Calculated properties

At the G0W0@ωB97X-D3(BJ)//ωB97X-D3(BJ) level, gaseous MnO2 (name: manganese dioxide) (remark: not checked against measurements) shows a binding energy of occupied level 7 (counted from the highest, with levels of like energy grouped) of 14.1 eV, a binding energy of occupied level 8 (counted from the highest, with levels of like energy grouped) of 14.3 eV, a binding energy of occupied level 9 (counted from the highest, with levels of like energy grouped) of 14.6 eV, a binding energy of occupied level 10 (counted from the highest, with levels of like energy grouped) of 15.6 eV, a binding energy of occupied level 11 (counted from the highest, with levels of like energy grouped) of 28.3 eV and a binding energy of occupied level 12 (counted from the highest, with levels of like energy grouped) of 29.0 eV.
According to G0W0@ωB97X-D3(BJ)//ωB97X-D3(BJ), gaseous SiHBrI2 (name: bromodiiodosilane) has a binding energy of occupied level 7 (counted from the highest, with levels of like energy grouped) of 13.8 eV and a binding energy of occupied level 8 (counted from the highest, with levels of like energy grouped) of 17.3 eV.
At the G0W0@ωB97X-D3(BJ)//ωB97X-D3(BJ) level, gaseous MoCpH (name: (cyclopentadienyl)hydridomolybdenum) (remark: not checked against measurements; a ground state's spin is unsure) shows a binding energy of occupied level 7 (counted from the highest, with levels of like energy grouped) of 10.0 eV, a binding energy of occupied level 8 (counted from the highest, with levels of like energy grouped) of 10.2 eV, a binding energy of occupied level 9 (counted from the highest, with levels of like energy grouped) of 13.5 eV, a binding energy of occupied level 10 (counted from the highest, with levels of like energy grouped) of 13.5 eV, a binding energy of occupied level 11 (counted from the highest, with levels of like energy grouped) of 14.3 eV and a binding energy of occupied level 12 (counted from the highest, with levels of like energy grouped) of 18.0 eV.
At the G0W0@ωB97X-D3(BJ)//ωB97X-D3(BJ) level, gaseous In(vinyl)2 (name: divinylindium) (remark: not checked against measurements) shows a binding energy of occupied level 7 (counted from the highest, with levels of like energy grouped) of 13.8 eV, a binding energy of occupied level 8 (counted from the highest, with levels of like energy grouped) of 14.1 eV, a binding energy of occupied level 9 (counted from the highest, with levels of like energy grouped) of 15.2 eV, a binding energy of occupied level 10 (counted from the highest, with levels of like energy grouped) of 15.7 eV, a binding energy of occupied level 11 (counted from the highest, with levels of like energy grouped) of 18.5 eV and a binding energy of occupied level 12 (counted from the highest, with levels of like energy grouped) of 18.6 eV.
According to G0W0@ωB97X-D3(BJ)//ωB97X-D3(BJ), gaseous AsBr (name: arsenic monobromide) (remark: not checked against measurements) has a binding energy of occupied level 7 (counted from the highest, with levels of like energy grouped) of 24.7 eV.
According to G0W0@ωB97X-D3(BJ)//ωB97X-D3(BJ), gaseous Rh(PF3)2 (name: bis(trifluorophosphine)rhodium) (remark: not checked against measurements) has a binding energy of occupied level 7 (counted from the highest, with levels of like energy grouped) of 10.5 eV, a binding energy of occupied level 8 (counted from the highest, with levels of like energy grouped) of 13.2 eV, a binding energy of occupied level 9 (counted from the highest, with levels of like energy grouped) of 13.7 eV, a binding energy of occupied level 10 (counted from the highest, with levels of like energy grouped) of 13.8 eV, a binding energy of occupied level 11 (counted from the highest, with levels of like energy grouped) of 15.7 eV and a binding energy of occupied level 12 (counted from the highest, with levels of like energy grouped) of 16.1 eV.
According to G0W0@ωB97X-D3(BJ)//ωB97X-D3(BJ), gaseous BH2(NEt2) (name: (diethylamino)borane) has a binding energy of occupied level 7 (counted from the highest, with levels of like energy grouped) of 14.5 eV, a binding energy of occupied level 8 (counted from the highest, with levels of like energy grouped) of 14.6 eV, a binding energy of occupied level 9 (counted from the highest, with levels of like energy grouped) of 15.0 eV, a binding energy of occupied level 10 (counted from the highest, with levels of like energy grouped) of 15.6 eV, a binding energy of occupied level 11 (counted from the highest, with levels of like energy grouped) of 16.4 eV and a binding energy of occupied level 12 (counted from the highest, with levels of like energy grouped) of 17.6 eV.
At the G0W0@ωB97X-D3(BJ)//ωB97X-D3(BJ) level, gaseous RuCpEt (name: (cyclopentadienyl)(ethyl)ruthenium) (remark: not checked against measurements) shows a binding energy of occupied level 7 (counted from the highest, with levels of like energy grouped) of 12.5 eV, a binding energy of occupied level 8 (counted from the highest, with levels of like energy grouped) of 12.9 eV, a binding energy of occupied level 9 (counted from the highest, with levels of like energy grouped) of 13.1 eV, a binding energy of occupied level 10 (counted from the highest, with levels of like energy grouped) of 13.4 eV, a binding energy of occupied level 11 (counted from the highest, with levels of like energy grouped) of 14.0 eV and a binding energy of occupied level 12 (counted from the highest, with levels of like energy grouped) of 14.8 eV.
At the G0W0@ωB97X-D3(BJ)//ωB97X-D3(BJ) level, gaseous PtBr4 (name: platinum tetrabromide) (remark: not checked against measurements; a ground state's spin is unsure) shows a binding energy of occupied level 7 (counted from the highest, with levels of like energy grouped) of 11.1 eV, a binding energy of occupied level 8 (counted from the highest, with levels of like energy grouped) of 11.4 eV, a binding energy of occupied level 9 (counted from the highest, with levels of like energy grouped) of 11.9 eV, a binding energy of occupied level 10 (counted from the highest, with levels of like energy grouped) of 12.0 eV, a binding energy of occupied level 11 (counted from the highest, with levels of like energy grouped) of 12.3 eV and a binding energy of occupied level 12 (counted from the highest, with levels of like energy grouped) of 12.3 eV.
At the G0W0@ωB97X-D3(BJ)//ωB97X-D3(BJ) level, gaseous BCl(NH2)2 (name: diaminochloroborane) shows a binding energy of occupied level 7 (counted from the highest, with levels of like energy grouped) of 17.4 eV, a binding energy of occupied level 8 (counted from the highest, with levels of like energy grouped) of 17.8 eV and a binding energy of occupied level 9 (counted from the highest, with levels of like energy grouped) of 18.2 eV.
At the G0W0@ωB97X-D3(BJ)//ωB97X-D3(BJ) level, gaseous OsH2 (name: osmium dihydride) (remark: not checked against measurements) shows a binding energy of occupied level 7 (counted from the highest, with levels of like energy grouped) of 12.2 eV and a binding energy of occupied level 8 (counted from the highest, with levels of like energy grouped) of 12.4 eV.
According to G0W0@ωB97X-D3(BJ)//ωB97X-D3(BJ), gaseous Zr(NMe2) (name: (dimethylamido)zirconium) (remark: not checked against measurements; a ground state's spin is unsure) has a binding energy of occupied level 7 (counted from the highest, with levels of like energy grouped) of 14.2 eV, a binding energy of occupied level 8 (counted from the highest, with levels of like energy grouped) of 15.5 eV, a binding energy of occupied level 9 (counted from the highest, with levels of like energy grouped) of 15.8 eV, a binding energy of occupied level 10 (counted from the highest, with levels of like energy grouped) of 16.0 eV, a binding energy of occupied level 11 (counted from the highest, with levels of like energy grouped) of 20.2 eV and a binding energy of occupied level 12 (counted from the highest, with levels of like energy grouped) of 23.2 eV.
According to G0W0@ωB97X-D3(BJ)//ωB97X-D3(BJ), gaseous WF5(OH) (name: pentafluoro(hydroxo)tungsten) (remark: not checked against measurements) has a binding energy of occupied level 7 (counted from the highest, with levels of like energy grouped) of 18.3 eV, a binding energy of occupied level 8 (counted from the highest, with levels of like energy grouped) of 18.9 eV, a binding energy of occupied level 9 (counted from the highest, with levels of like energy grouped) of 20.4 eV, a binding energy of occupied level 10 (counted from the highest, with levels of like energy grouped) of 32.8 eV, a binding energy of occupied level 11 (counted from the highest, with levels of like energy grouped) of 36.7 eV and a binding energy of occupied level 12 (counted from the highest, with levels of like energy grouped) of 37.6 eV.
At the G0W0@ωB97X-D3(BJ)//ωB97X-D3(BJ) level, gaseous SiH(OMe)3 (name: trimethoxysilane) shows a binding energy of occupied level 7 (counted from the highest, with levels of like energy grouped) of 15.7 eV, a binding energy of occupied level 8 (counted from the highest, with levels of like energy grouped) of 15.9 eV, a binding energy of occupied level 9 (counted from the highest, with levels of like energy grouped) of 16.3 eV, a binding energy of occupied level 10 (counted from the highest, with levels of like energy grouped) of 16.7 eV and a binding energy of occupied level 11 (counted from the highest, with levels of like energy grouped) of 18.3 eV.
According to G0W0@ωB97X-D3(BJ)//ωB97X-D3(BJ), gaseous TaCl4(Me-amd) (name: tetrachloro(N,N'-dimethylacetamidinato)tantalum) (remark: not checked against measurements) has a binding energy of occupied level 7 (counted from the highest, with levels of like energy grouped) of 12.2 eV, a binding energy of occupied level 8 (counted from the highest, with levels of like energy grouped) of 12.5 eV, a binding energy of occupied level 9 (counted from the highest, with levels of like energy grouped) of 12.8 eV, a binding energy of occupied level 10 (counted from the highest, with levels of like energy grouped) of 13.3 eV, a binding energy of occupied level 11 (counted from the highest, with levels of like energy grouped) of 13.5 eV and a binding energy of occupied level 12 (counted from the highest, with levels of like energy grouped) of 13.8 eV.
According to G0W0@ωB97X-D3(BJ)//ωB97X-D3(BJ), gaseous Si(NMe2)2(NEtMe) (name: bis(dimethylamido)(ethylmethylamido)silicon) (remark: not checked against measurements) has a binding energy of occupied level 7 (counted from the highest, with levels of like energy grouped) of 12.1 eV, a binding energy of occupied level 8 (counted from the highest, with levels of like energy grouped) of 12.4 eV, a binding energy of occupied level 9 (counted from the highest, with levels of like energy grouped) of 12.9 eV, a binding energy of occupied level 10 (counted from the highest, with levels of like energy grouped) of 13.2 eV, a binding energy of occupied level 11 (counted from the highest, with levels of like energy grouped) of 13.4 eV and a binding energy of occupied level 12 (counted from the highest, with levels of like energy grouped) of 13.8 eV.
According to G0W0@ωB97X-D3(BJ)//ωB97X-D3(BJ), gaseous IrOI (name: iodooxoiridium) (remark: not checked against measurements; a ground state's spin is unsure; spin-contaminated) has a binding energy of occupied level 7 (counted from the highest, with levels of like energy grouped) of 14.8 eV, a binding energy of occupied level 8 (counted from the highest, with levels of like energy grouped) of 15.6 eV, a binding energy of occupied level 9 (counted from the highest, with levels of like energy grouped) of 21.8 eV and a binding energy of occupied level 10 (counted from the highest, with levels of like energy grouped) of 29.8 eV.
At the G0W0@ωB97X-D3(BJ)//ωB97X-D3(BJ) level, gaseous InMe(OSiMe3) (name: methyl(trimethylsiloxo)indium) (remark: not checked against measurements) shows a binding energy of occupied level 7 (counted from the highest, with levels of like energy grouped) of 12.9 eV, a binding energy of occupied level 8 (counted from the highest, with levels of like energy grouped) of 13.3 eV, a binding energy of occupied level 9 (counted from the highest, with levels of like energy grouped) of 13.6 eV, a binding energy of occupied level 10 (counted from the highest, with levels of like energy grouped) of 14.2 eV, a binding energy of occupied level 11 (counted from the highest, with levels of like energy grouped) of 15.6 eV and a binding energy of occupied level 12 (counted from the highest, with levels of like energy grouped) of 21.7 eV.
At the G0W0@ωB97X-D3(BJ)//ωB97X-D3(BJ) level, gaseous W(CO)4(thf) (name: tetracarbonyl(tetrahydrofuran)tungsten) (remark: not checked against measurements) shows a binding energy of occupied level 7 (counted from the highest, with levels of like energy grouped) of 13.6 eV, a binding energy of occupied level 8 (counted from the highest, with levels of like energy grouped) of 13.9 eV, a binding energy of occupied level 9 (counted from the highest, with levels of like energy grouped) of 14.0 eV, a binding energy of occupied level 10 (counted from the highest, with levels of like energy grouped) of 14.2 eV, a binding energy of occupied level 11 (counted from the highest, with levels of like energy grouped) of 14.8 eV and a binding energy of occupied level 12 (counted from the highest, with levels of like energy grouped) of 15.0 eV.
At the G0W0@ωB97X-D3(BJ)//ωB97X-D3(BJ) level, gaseous CrO2Cl(NH2) (name: amidochlorodioxochromium) (remark: not checked against measurements) shows a binding energy of occupied level 7 (counted from the highest, with levels of like energy grouped) of 14.0 eV, a binding energy of occupied level 8 (counted from the highest, with levels of like energy grouped) of 14.3 eV, a binding energy of occupied level 9 (counted from the highest, with levels of like energy grouped) of 15.0 eV, a binding energy of occupied level 10 (counted from the highest, with levels of like energy grouped) of 15.1 eV, a binding energy of occupied level 11 (counted from the highest, with levels of like energy grouped) of 15.7 eV and a binding energy of occupied level 12 (counted from the highest, with levels of like energy grouped) of 18.3 eV.
According to G0W0@ωB97X-D3(BJ)//ωB97X-D3(BJ), gaseous NiCl(NH2) (name: amidochloronickel) (remark: not checked against measurements) has a binding energy of occupied level 7 (counted from the highest, with levels of like energy grouped) of 11.2 eV, a binding energy of occupied level 8 (counted from the highest, with levels of like energy grouped) of 11.6 eV, a binding energy of occupied level 9 (counted from the highest, with levels of like energy grouped) of 11.7 eV, a binding energy of occupied level 10 (counted from the highest, with levels of like energy grouped) of 12.2 eV, a binding energy of occupied level 11 (counted from the highest, with levels of like energy grouped) of 12.4 eV and a binding energy of occupied level 12 (counted from the highest, with levels of like energy grouped) of 12.6 eV.
At the G0W0@ωB97X-D3(BJ)//ωB97X-D3(BJ) level, gaseous W(C6H6)(CO)2 (name: (benzene)dicarbonyltungsten) (remark: not checked against measurements) shows a binding energy of occupied level 7 (counted from the highest, with levels of like energy grouped) of 15.0 eV, a binding energy of occupied level 8 (counted from the highest, with levels of like energy grouped) of 15.3 eV, a binding energy of occupied level 9 (counted from the highest, with levels of like energy grouped) of 15.5 eV, a binding energy of occupied level 10 (counted from the highest, with levels of like energy grouped) of 16.5 eV, a binding energy of occupied level 11 (counted from the highest, with levels of like energy grouped) of 17.6 eV and a binding energy of occupied level 12 (counted from the highest, with levels of like energy grouped) of 17.8 eV.
At the G0W0@ωB97X-D3(BJ)//ωB97X-D3(BJ) level, gaseous S2 (name: disulfur) (remark: not checked against measurements) shows a binding energy of occupied level 7 (counted from the highest, with levels of like energy grouped) of 20.2 eV, a binding energy of occupied level 8 (counted from the highest, with levels of like energy grouped) of 25.1 eV and a binding energy of occupied level 9 (counted from the highest, with levels of like energy grouped) of 25.6 eV.
At the G0W0@ωB97X-D3(BJ)//ωB97X-D3(BJ) level, gaseous AlH2(AsH3) (name: (arsine)dihydridoaluminium) (remark: not checked against measurements) shows a binding energy of occupied level 7 (counted from the highest, with levels of like energy grouped) of 14.3 eV and a binding energy of occupied level 8 (counted from the highest, with levels of like energy grouped) of 21.9 eV.
According to G0W0@ωB97X-D3(BJ)//ωB97X-D3(BJ), gaseous Mo(NtBu)2(OH)2 (name: bis(tert-butylimido)dihydroxomolybdenum) (remark: not checked against measurements) has a binding energy of occupied level 7 (counted from the highest, with levels of like energy grouped) of 12.2 eV, a binding energy of occupied level 8 (counted from the highest, with levels of like energy grouped) of 12.4 eV, a binding energy of occupied level 9 (counted from the highest, with levels of like energy grouped) of 12.7 eV, a binding energy of occupied level 10 (counted from the highest, with levels of like energy grouped) of 13.0 eV, a binding energy of occupied level 11 (counted from the highest, with levels of like energy grouped) of 13.2 eV and a binding energy of occupied level 12 (counted from the highest, with levels of like energy grouped) of 14.0 eV.
According to G0W0@ωB97X-D3(BJ)//ωB97X-D3(BJ), gaseous YCl2 (name: yttrium dichloride) (remark: not checked against measurements) has a binding energy of occupied level 7 (counted from the highest, with levels of like energy grouped) of 33.9 eV.
At the G0W0@ωB97X-D3(BJ)//ωB97X-D3(BJ) level, gaseous SrCp (name: (cyclopentadienyl)strontium) (remark: not checked against measurements) shows a binding energy of occupied level 7 (counted from the highest, with levels of like energy grouped) of 17.6 eV, a binding energy of occupied level 8 (counted from the highest, with levels of like energy grouped) of 22.0 eV and a binding energy of occupied level 9 (counted from the highest, with levels of like energy grouped) of 26.4 eV.
At the G0W0@ωB97X-D3(BJ)//ωB97X-D3(BJ) level, gaseous TiF(NH3) (name: amminefluorotitanium) (remark: not checked against measurements; a ground state's spin is unsure) shows a binding energy of occupied level 7 (counted from the highest, with levels of like energy grouped) of 29.7 eV, a binding energy of occupied level 8 (counted from the highest, with levels of like energy grouped) of 32.9 eV and a binding energy of occupied level 9 (counted from the highest, with levels of like energy grouped) of 39.2 eV.
At the G0W0@ωB97X-D3(BJ)//ωB97X-D3(BJ) level, gaseous RhF(CO)2 (name: dicarbonylfluororhodium) (remark: not checked against measurements) shows a binding energy of occupied level 7 (counted from the highest, with levels of like energy grouped) of 17.0 eV, a binding energy of occupied level 8 (counted from the highest, with levels of like energy grouped) of 17.2 eV, a binding energy of occupied level 9 (counted from the highest, with levels of like energy grouped) of 17.5 eV, a binding energy of occupied level 10 (counted from the highest, with levels of like energy grouped) of 20.0 eV, a binding energy of occupied level 11 (counted from the highest, with levels of like energy grouped) of 33.7 eV and a binding energy of occupied level 12 (counted from the highest, with levels of like energy grouped) of 35.8 eV.
At the G0W0@ωB97X-D3(BJ)//ωB97X-D3(BJ) level, gaseous ScCl3(PMe3) (name: trichloro(trimethylphosphine)scandium) (remark: not checked against measurements) shows a binding energy of occupied level 7 (counted from the highest, with levels of like energy grouped) of 14.7 eV, a binding energy of occupied level 8 (counted from the highest, with levels of like energy grouped) of 15.2 eV, a binding energy of occupied level 9 (counted from the highest, with levels of like energy grouped) of 15.9 eV, a binding energy of occupied level 10 (counted from the highest, with levels of like energy grouped) of 16.2 eV, a binding energy of occupied level 11 (counted from the highest, with levels of like energy grouped) of 18.8 eV and a binding energy of occupied level 12 (counted from the highest, with levels of like energy grouped) of 23.5 eV.
According to G0W0@ωB97X-D3(BJ)//ωB97X-D3(BJ), gaseous PF2 (name: phosphorus difluoride) (remark: not checked against measurements) has a binding energy of occupied level 7 (counted from the highest, with levels of like energy grouped) of 17.7 eV, a binding energy of occupied level 8 (counted from the highest, with levels of like energy grouped) of 18.8 eV, a binding energy of occupied level 9 (counted from the highest, with levels of like energy grouped) of 21.4 eV, a binding energy of occupied level 10 (counted from the highest, with levels of like energy grouped) of 22.3 eV, a binding energy of occupied level 11 (counted from the highest, with levels of like energy grouped) of 38.2 eV and a binding energy of occupied level 12 (counted from the highest, with levels of like energy grouped) of 38.9 eV.
At the G0W0@ωB97X-D3(BJ)//ωB97X-D3(BJ) level, gaseous Rh(acac)3 (name: tris(acetylacetonato)rhodium) (remark: not checked against measurements) shows a binding energy of occupied level 7 (counted from the highest, with levels of like energy grouped) of 11.1 eV, a binding energy of occupied level 8 (counted from the highest, with levels of like energy grouped) of 12.0 eV, a binding energy of occupied level 9 (counted from the highest, with levels of like energy grouped) of 12.4 eV, a binding energy of occupied level 10 (counted from the highest, with levels of like energy grouped) of 12.8 eV, a binding energy of occupied level 11 (counted from the highest, with levels of like energy grouped) of 12.8 eV and a binding energy of occupied level 12 (counted from the highest, with levels of like energy grouped) of 13.5 eV.